| Crystal | System | Theory | Remark | Ru 3d5/2 BE shift from the substrate signal [eV] |
|---|---|---|---|---|
| pristine RuAl(110) | surface Ru atom (bonded to H, 6 Al and 4 Ru, and to Si of the adsorbate; 0.1 Å above the adsorbate-free surface's top heavy atom; one of 2 alike) beside reacted SiH2Cl2 (split into ClSi (on Ru), 2 × H (on Ru) and Cl (on Al and Ru)), surface concentration Γ = 1.00 nm⁻² | PBEsol ΔSCF on r2SCAN+rVV10 geometries | its lab check passed, but had no case like this; other products may be lower | 0.31 |